- Rb₂PtI₆ (space group #225): r2SCAN+rVV10 D_calc 5.36 g/cm3, energy above the convex hull of competing phases -56 meV/atom, atomization energy per atom 2.74 eV atom⁻¹
- WSe₂ grown at 1100 °C (anion share 0.85) with Nb at a doping level of 10^20.65 cm⁻³: VASP (PBEsol) log10 of the hole concentration in cm⁻³ 20.65, acceptor ionization energy 0.0789 eV, log10 of the solid solubility limit in atoms/cm³ 21.11, dopant chemical potential relative to saturation -0.317 eV
- AlSb grown in a hydrogen ambient (10^−1 bar, 900 °C, anion share 1) with Zn at a doping level of 10^19.76 cm⁻³ and given a post-growth anneal at 450 °C: VASP (PBEsol with hybrid band edges) log10 of the hole concentration in cm⁻³ 19.72, log10 of the solid solubility limit in atoms/cm³ 20.31, dopant chemical potential relative to saturation -0.215 eV
- LiBaHTe (space group #156): r2SCAN+rVV10 volume per atom 23.4 A^3/atom
- In knocked out of InAs at +0.7% strain: PBEsol Born-Oppenheimer dynamics displacement threshold energy 7.18 eV
- HF with HCO₂H additive (280 °C, 15000 Pa): PySCF (B3LYP, small basis) (remark: the pressure is the additive's, beside 1,000 Pa of HF) nitride etch rate via the additive pathway normalized to the total nitride etch rate 0.76, E(TS) on oxide with the co-reactant 0.09 eV, log10 of the nitride etch rate in nm/min -1.24, log10 of the nitride selectivity 2.23
- Hf₁₅NbNi₁₆Sn₁₆ (space group #217): r²SCAN D_calc 10.42 g/cm3, energy above the convex hull of competing phases 1 meV/atom, atomization energy per atom 5.42 eV atom⁻¹, density of states at the Fermi energy 0.14 per eV per atom
- PdPtGe (space group #62), (111) face: r²SCAN surface formation energy 1.15 J/m2
- solid with formula unit GaIn[Rh(CN)₆]2: r2SCAN-D4 bulk modulus of elasticity 38.7 GPa, −ΔE_ads(H₂O) 34.1 kJ/mol, maximum inscribed sphere diameter 3.81 Å
- V (space group Im-3m): r²SCAN ΔHf 0.00 eV atom⁻¹
- Ca₂Y₃Pb₃ (space group #193), (0001) face, a different cut: GGA-PBE surface formation energy 0.73 J/m2
- Sr₂SiSe₄ (space group #11): HSE calculated minimum direct energy gap 3.18 eV
- AlN supercell with 2 missing Al and an extra 1 B, 1 Sc and 1 H (q = −1, structure 49008d): our DFT code (PBEsol) ΔE vs. initial structure -1.75 eV
- ZrVGe (space group #139): r2SCAN+rVV10 volume per atom 16.8 A^3/atom
- K₂PtI₆ (space group #14): r2SCAN+rVV10 ΔHf -0.88 eV atom⁻¹
- olivine-type Ca₂SiS₄, site: Ca2: r2SCAN+U ΔSCF, scaled to measurement estimated position of the lowest-energy 4f–5d absorption of divalent europium 2.45 eV
- 1.5-µm-thick Al₃InAs₄ layer doped at 2 × 10¹⁵ cm⁻³: GGA-PBEsol energy relative to the phase-separated binaries 8.6 meV/atom
- WMo₂S₆ (space group #63): HSE calculated electronic band gap 1.43 eV
- Pb₈Zn₃F₂₂ (space group #2): r²SCAN calculated electronic band gap 4.64 eV
- Cs₂BeTiO₄ (space group #216): r²SCAN volume per atom 16.3 A^3/atom
- Ba₂Pa₆OsIr (space group #225): the learned potential PET-MAD, at its own relaxed structure and not DFT's volume after relaxation with a machine learning potential 31.53 A^3/atom, E_f (MLIP energies, MLIP-relaxed geometries) 0.096 eV atom⁻¹, energy relative to competing phases from a machine-learning potential at its own optimized geometries 657 meV/atom
- ScRuGa₃ (space group #221): r²SCAN D_calc 7.36 g/cm3, energy above the convex hull of competing phases -30 meV/atom, atomization energy per atom 4.38 eV atom⁻¹, density of states at the Fermi energy 0.30 per eV per atom
- SiO2: α-quartz with 2 O removed, structure 537be4: our DFT code (PBEsol) ΔE vs. initial structure 0.06 eV
- BaZnCl₄ (space group #52): r²SCAN D_calc 3.31 g/cm3, energy above the convex hull of competing phases -11 meV/atom, atomization energy per atom 3.63 eV atom⁻¹